Calculated properties

- amorphous InGaZnO4 with 6.9 OH per nm², N atom (in C8H25N4Sn; bonded to H, 2 C and Sn; donating an H bond to O) of reacted Sn(NMe2)4 (turned into C8H25N4Sn (with H from the slab, on Ga and O)), coverage 0.86 per nm²: HSE06 ΔSCF on r2SCAN+rVV10 geometries (remark: not checked against measurements; one small patch, and a learned potential made the glass; the surface is metastable, as it has a lower form; other products may be lower) N 1s BE shift vs. N bonded to 2 C and Sn in Sn(NMe2)4(g) 1.44 eV
- BN [F-43m], C on B's site next to interstitial H, charge 0, atom: N with 1 C at 1.48 Å and 3 B at 1.53 to 1.60 Å, 1.5 Å from the defect: PBEsol ΔSCF on r2SCAN geometries (remark: such values missed their lab check) N 1s core-level binding energy shift from the defect-free crystal 0.91 eV
- α-cristobalite SiO2(101) with 4.9 Q³ silanols/nm², N atom (in C8H23HfN4; bonded to H, N and Hf; accepting an H bond from O) of the adsorbed product of the step O-Hf(NEtMe)3* + Me2NNH2 → O-Hf(NEtMe)2(NHNMe2)* + HNEtMe (earlier: Hf(NEtMe)4 binds at O-H and loses NEtMe as HNEtMe), coverage 0.61 per nm²: PBEsol ΔSCF on r2SCAN+rVV10 geometries (remark: not checked against measurements; the product may have lower forms) core-level N 1s binding-energy shift (relative to N bonded to 2 H and N in gaseous Me2NNH2) -1.78 eV
- clean monoclinic ZrO2(-111) slab, N atom (bonded to 2 C, and to Zr of the surface) of intact adsorbed pyridine, coverage 0.75 per nm²: PBEsol ΔSCF on r2SCAN+rVV10 geometries (remark: not checked against measurements) core-level N 1s binding-energy shift (relative to N bonded to 2 C in gaseous pyridine) 0.52 eV
- Ru(0001) with one fcc-bound H atom per top-layer Ru atom, N atom (in C6H18N3Sn; bonded to 2 C and Sn; one of 2 alike) of reacted Sn(NMe2)4 (split into C6H18N3Sn (on Ru) and C2H7N (with H from the slab, with no bond to the surface)), coverage 0.99 per nm²: r2SCAN ΔSCF on r2SCAN+rVV10 geometries (remark: not checked against measurements; other products may be lower; a charge-transfer final state, so the main line may lie higher) N 1s core-electron binding energy shift (ΔCEBE) relative to N attached to 2 C and one Sn in gaseous TDMASn, corrected by adding the work function of the surface without adsorbates -1.02 eV, final-state (screening) part of the N 1s shift (relative to N bonded to 2 C and Sn in gaseous Sn(NMe2)4, after adding the adsorbate-free surface's work function) -1.66 eV
- AlN, V_Al defect, charge -3, atom: N with 3 Al at 1.78 to 1.80 Å, 2.1 Å from the defect: r2SCAN ΔSCF (remark: such values missed their lab check) N 1s core-level binding energy shift from the defect-free crystal -3.07 eV, initial-state component of the nitrogen 1s XPS chemical shift, referenced to the defect-free host -2.98 eV, final-state term of the N 1s CLS (referenced to the defect-free bulk) -0.09 eV
- H-terminated Si0.5Ge0.5(100)-(2×1) (one H per dimer atom), N atom (in C5H9N2, which has no bond to the surface; bonded to 3 C; one of 2 alike) of reacted 1,3-dimethylimidazol-2-ylidene (turned into C5H9N2 (with H from the slab, with no bond to the surface)), coverage 0.82 per nm²: r2SCAN ΔSCF on r2SCAN+rVV10 geometries (remark: not checked against measurements; one random arrangement of the alloy; other products may be lower; a charge-transfer final state, so the main line may lie higher) core-level N 1s binding-energy shift (relative to N bonded to 3 C in gaseous IMe) -0.90 eV, final-state (screening) part of the N 1s shift (relative to N bonded to 3 C in gaseous IMe) -2.20 eV
- clean TiN(100), N atom (in C6H18N3Sn; bonded to 2 C and Sn) of reacted Sn(NMe2)4 (split into C6H18N3Sn (on Ti) and C2H6N (on Ti)), coverage 0.86 per nm²: r2SCAN ΔSCF on r2SCAN+rVV10 geometries (remark: not checked against measurements; other products may be lower; the hole is probably overscreened in this small cell; a charge-transfer final state, so the main line may lie higher) N 1s core-electron binding energy shift (ΔCEBE) relative to N attached to 2 C and one Sn in gaseous TDMASn, corrected by adding the work function of the surface without adsorbates -2.14 eV, final-state (screening) part of the N 1s shift (relative to N bonded to 2 C and Sn in gaseous Sn(NMe2)4, after adding the adsorbate-free surface's work function) -1.42 eV
- β-Si3N4 [P63/m, hexagonal], Ge_Si-C_Si pair, charge 0, atom: N with 1 C at 1.50 Å, 1 Si at 1.76 Å and 1 Ge at 1.84 Å, 1.5 Å from the defect: PBEsol ΔSCF on r2SCAN geometries (remark: such values missed their lab check) N 1s core-level shift relative to the same site in the perfect crystal 0.57 eV, N 1s binding energy minus its site-averaged value in the defect-free lattice 0.29 eV
- hydroxylated monoclinic HfO2(-111), with 2.3 terminal OH and 2.3 bridging OH per nm², N atom (in C8H25N4Sn; bonded to 2 C and Sn) of reacted Sn(NMe2)4 (turned into C8H25N4Sn (with H from the slab, on Hf and O)), coverage 0.76 per nm²: HSE06 ΔSCF on r2SCAN+rVV10 geometries (remark: not checked against measurements; other products may be lower) N 1s BE shift vs. N bonded to 2 C and Sn in Sn(NMe2)4(g) -0.21 eV
- TiN(001)/m-HfO2(010)/TiN(001) stack, N atom (bonded to 4 Ti at 1.95 to 2.12 Å; 2.2 Å from the defect's centre; in the electrode's outer plane) at a Ti vacancy (in the electrode's outer plane) in a stack: r2SCAN ΔSCF (remark: atoms' shifts narrowly missed their lab check; one small model of the interface; the stack has a lower, rebuilt form) ΔBE (N 1s, same atom, with defect minus without) -0.67 eV
- bare NiSi(010), in the setting Pnma, whose b is the shortest axis, N atom (in N2; bonded to N) of reacted N2O (split into N2 (on Ni) and O (on Si)), coverage 0.89 per nm²: PBEsol ΔSCF on r2SCAN+rVV10 geometries (remark: not checked against measurements; the thin slab distorts; the surface is metastable, as it has a lower form; other products may be lower) N 1s binding energy shift relative to N bonded to N in gas-phase N2O, after adding the work function of the adsorbate-free surface -4.48 eV
- beta-Ga2O3 [C2/m, monoclinic], N_i defect, charge +3, atom: N with 3 O at 1.39 to 1.44 Å and 2 Ga at 2.29 to 2.30 Å, part of the defect: PBEsol ΔSCF on r2SCAN geometries (remark: such values missed their lab check; metastable, as the same atoms form a lower defect) N 1s core-level binding energy shift relative to substitutional N on the O site in charge state -1 8.83 eV
- GaN(0001), with three F for every four top Ga atoms, surface N atom (bonded to 4 Ga; 2.6 Å below the surface's top heavy atom; one of 5 alike): HSE06 ΔSCF on r2SCAN+rVV10 geometries (remark: its lab check passed, but had no case like this; the slab has an unscreened polarization field; the slab's own field lowers the top's lines by roughly 0.2 eV against the substrate's) XPS chemical shift of N 1s from the substrate component -0.34 eV
- sinoite (Si2N2O), V_Si defect, charge -4, atom: N with 2 Si at 1.59 Å, 1.6 Å from the defect: PBEsol ΔSCF on r2SCAN geometries (remark: such values missed their lab check) N 1s core-level binding energy shift from the defect-free crystal -5.43 eV
- Ir(111) with one fcc-bound O atom per four top-layer Ir atoms (2×2 periodicity), N atom (in C10H28N5Ta; bonded to 2 C and Ta; N-C 1.45 to 1.46 Å, N-Ta 2.01 Å; one of 3 alike) of reacted Ta(NMe2)5 (split into C10H28N5Ta (on Ir and O) and 2 × H (on Ir)), coverage 0.98 per nm²: RPBE ΔSCF on r2SCAN+rVV10 geometries (remark: not checked against measurements; other products may be lower) N 1s binding energy shift relative to the average over inequivalent N atoms bonded to 2 C and Ta in gas-phase Ta(NMe2)5, with the work function of the adsorbate-free surface added 0.49 eV
- O-covered Mo(110) (0.50 ML, threefold sites, 2×1), N atom (bonded to H, C and N; donating an H bond to O) of intact adsorbed 1,2,4-triazole, coverage 0.89 per nm²: r2SCAN ΔSCF on r2SCAN+rVV10 geometries (remark: not checked against measurements) core-level N 1s binding-energy shift (relative to N bonded to H, C and N in gaseous triazole, after adding the adsorbate-free surface's work function) -1.38 eV, initial-state part of the N 1s shift (relative to N bonded to H, C and N in gaseous triazole, after adding the adsorbate-free surface's work function) 1.29 eV, final-state (screening) part of the N 1s shift (relative to N bonded to H, C and N in gaseous triazole, after adding the adsorbate-free surface's work function) -2.67 eV
- Ge, P_Ge-N_Ge pair, at the measured lattice, charge 0, atom: N with 3 Ge at 1.94 Å, part of the defect: PBEsol ΔSCF on r2SCAN geometries (remark: such values missed their lab check; one k-point can split like atoms by about 0.3 eV; less sure, as charge may have moved towards the hole) N 1s core-level binding energy shift relative to substitutional N on the Ge site in charge state -1 0.27 eV
- HfSiO4 [I41/amd], N on O's site next to a vacancy of O, charge +1, atom: N with 1 Si at 1.63 Å and 2 Hf at 2.15 Å, part of the defect: PBEsol ΔSCF on r2SCAN geometries (remark: such values missed their lab check) N 1s core-level binding energy shift relative to substitutional N on the O site in charge state -1 1.18 eV
- a-HfO2 and a-SiO2 between two TiN(001) electrodes (+1.7 O/nm²), N atom (bonded to 6 Ti at 1.91 to 2.47 Å; 2.2 Å from the defect's centre; 1.8 Å into the electrode from the electrode's outer plane against the amorphous HfO2) at interstitial O (3.2 Å into the electrode from the electrode's outer plane against the amorphous HfO2) in a stack: r2SCAN ΔSCF (remark: atoms' shifts narrowly missed their lab check; one small model of the interface) ΔBE (N 1s, same atom, with defect minus without) -0.72 eV
- clean W(110) surface, N atom (in C8H24N4Ta; bonded to 2 C and Ta, and to W of the surface; one of 3 alike) of reacted Ta(NMe2)5 (split into C8H24N4Ta (on W) and C2H6N (on W)), coverage 0.88 per nm²: PBEsol ΔSCF on r2SCAN+rVV10 geometries (remark: not checked against measurements; other products may be lower) N 1s binding energy shift relative to the average over inequivalent N atoms bonded to 2 C and Ta in gas-phase Ta(NMe2)5, with the work function of the adsorbate-free surface added 0.66 eV
- bare Si(100), with buckled dimers (p(2×2)), N atom (bonded to H and 2 C, and to Si of the surface) of intact adsorbed HNEtMe, coverage 0.85 per nm²: PBEsol ΔSCF on r2SCAN+rVV10 geometries (remark: not checked against measurements) core-level N 1s binding-energy shift (relative to N bonded to H and 2 C in gaseous HNEtMe) 1.41 eV
- bare, unpassivated (001) surface of the C54 polymorph of TiSi2, N atom (bonded to 2 C and Hf; one of 2 alike) of intact adsorbed Hf(NMe2)4, coverage 0.64 per nm²: PBEsol ΔSCF on r2SCAN+rVV10 geometries (remark: not checked against measurements; the thin slab distorts; the surface is metastable, as it has a lower form) ΔBE(N 1s) vs. N bonded to 2 C and Hf in Hf(NMe2)4(g) after adding Φ of the adsorbate-free surface -0.90 eV
- 2H-MoS2 [P63/mmc, hexagonal], N_S-F_S pair, 2H polytype, at the measured lattice, charge 0, atom: N with 3 Mo at 1.97 to 1.98 Å and 1 F at 2.41 Å, part of the defect: HSE06 ΔSCF on r2SCAN geometries (remark: such values missed their lab check) N 1s core-level binding energy shift relative to substitutional N on the S site in charge state -1 0.76 eV